First-principles data

CuAu-ordered Ga2SbAs [P-4m2] | AM05 | lowest Γ-point phonon frequency excluding acoustic modes (imaginary reported as negative) 60.60 1/cm
WSTe [#160] | PBE+D3(BJ) | lowest Γ-point phonon frequency excluding acoustic modes (imaginary reported as negative) 152.9 1/cm
Ti2MnFe [#123], +0.75% biaxial strain in the (001) plane | CHGNet 0.3.0 (machine-learned potential) | lowest Γ-point phonon frequency excluding acoustic modes (imaginary reported as negative) 135.8 1/cm
ordered CuI0.25Cl0.75 [#215], -1% biaxial strain in the (111) plane | MACE-MPA-0 (machine-learned potential) | lowest Γ-point phonon frequency excluding acoustic modes (imaginary reported as negative) 40.71 1/cm
Ta3W5 [#47] | EAM (force field) | lowest Γ-point phonon frequency excluding acoustic modes (imaginary reported as negative) 75.70 1/cm
ScGa2AlO6 [R3] | MACE-MPA-0 (machine-learned potential) | lowest Γ-point phonon frequency excluding acoustic modes (imaginary reported as negative) 157.8 1/cm
Co3Au [#221] | DFT-PBEsol | lowest Γ-point phonon frequency excluding acoustic modes (imaginary reported as negative) 98.65 1/cm
wurtzite aluminium nitride | DFT-PBE | lowest Γ-point phonon frequency excluding acoustic modes (imaginary reported as negative) 236.5 1/cm | direction-averaged optical dielectric constant 4.550 | long-wavelength refractive index n∞ averaged over polarisation directions 2.133 | birefringence (ne − no) 0.051 [experiment: electronic permittivity = 4.6, refractive index = 2.25 (wurtzite, at 400 nm)]
Ir3Al [Pm-3m], on the lattice of Ir3In | AM05 | lowest Γ-point phonon frequency excluding acoustic modes (imaginary reported as negative) 72.25 1/cm
CdI2-type germanium(IV) selenide, on the lattice of SnSe2 | rev-vdW-DF2 | lowest Γ-point phonon frequency excluding acoustic modes (imaginary reported as negative) 101.7 1/cm
Zr2SiN4 [#227] | MACE-MPA-0 (machine-learned potential) | lowest Γ-point phonon frequency excluding acoustic modes (imaginary reported as negative) -47.27 1/cm
Mn2Fe3Ni5 [#10] | MACE-MPA-0 (machine-learned potential) | lowest Γ-point phonon frequency excluding acoustic modes (imaginary reported as negative) 111.2 1/cm